Simulation summary

At the r²SCAN with the RPA's correction level, a neutral N vacancy in Be4ThN4 [Cmmm] shows an energy of a vacancy of N with the RPA's correction of 3.64 eV.